First-principles data

We ran optB86b-vdW on r²SCAN geometries on diffusion of interstitial cobalt in titanium (Ti) [P63/mmc] (remark: the same calculation in r2SCAN missed its lab check; a lower path may be missing) and found that its E_saddle,max − E_sub is 0.79 eV. When diffusion of interstitial cobalt in zirconium (Zr) [P63/mmc] is calculated with DFT (r2SCAN) (remark: this method missed its lab check; a lower path may be missing), the E_saddle,max − E_sub is 0.36 eV. When Cu migration by the interstitial mechanism in Ta [Im-3m] is calculated with PBEsol on r²SCAN geometries (remark: the same calculation in r2SCAN missed its lab check), the E_saddle,max − E_sub is 3.09 eV.